Calculated properties

Compound	Space group	Case	Method	Remark	Result
Au	Fm-3m	jump of one solute Rh atom into a neighboring Au vacancy, 2.92 Å jump with fractional vector 0, 0.5, 0.5	LAK + a wind-force scattering model	the same calculation in r2SCAN missed its lab check; may depend on the cell's size	electron-wind coefficient K, the wind's effective charge times the resistivity (negative if pushed along the electron flow) (current along the jump) -259 μΩ cm
NiH⁻ formation by electron attachment to gas-phase NiHF with loss of a neutral fluorine atom	-	-	ωB97M-V//ωB97X-D3(BJ)	not checked against measurements; a ground state's spin is unsure	thermochemical threshold energy at 0 K 3.93 eV
tetragonal tin monoxide	-	N substitutional on O, best-case growth conditions for incorporation, μ_N = -1.03 eV and μ_O = -2.93 eV with the elemental standard states as zero	r2SCAN+rVV10 with HSE06 band edges + a hydrogenic model with r2SCAN's band mass	an unsure finite-size correction; not checked against measurements	formation energy with Fermi level at valence band top (charge 0) 1.41 eV
CdS (cadmium sulfide)	P6_3mc, #186	slip by 1/3[-12-10] on the (10-10) plane, narrowly spaced planes, interplanar spacing 1.20 Å	HSE06 on r2SCAN geometries	not checked against measurements	unstable stacking fault energy (relaxed only along the normal) 925 mJ/m²